formula  space group  system  method  remark  result
InSe  -  Ga_In defect in a sheet, 1 in 16  r2SCAN  -  electron affinity 3.62 eV
SiO2  -  thin (0001)-oriented layer, about 7 Å thick, with Se for the outermost O  PBEsol  -  calculated smallest direct gap 2.339 eV
NaCl-type LuN(001) surface  -  11.7 Å film  PBEsol  -  ionization potential 3.36 eV
AlTaO4  Cmmm  W_Ta defect, 1 in 4  HSE06@PBE  -  calculated widest gap near the Fermi level 1.843 eV; calculated gap between filled and empty levels 1.274 eV; net spin moment of the cell 1 μB; largest spin moment on one atom 0.521 μB
ordered Mg0.5Cd0.5  P3m1  Li_Mg defect (site 2 of 3), 8.33% Li  PBE  -  lattice constant a 3.243 Å; lattice constant c 14.61 Å; mean distance from the doped site to its 12 nearest neighbours 3.148 Å; change in volume per atom -0.921 %
ordered Al0.8Ga0.2As0.2Sb0.8  Cm  -  PBEsol  -  formation energy -0.15 eV per atom
Bi2SSeTe  -  two-dimensional (2D) nanosheet  r2SCAN  doubtful  ionization potential 6.10 eV
AlBAs2  P-4m2  -  MACE-MPA-0 (machine-learned potential)  -  volume 18.6 Å³ per atom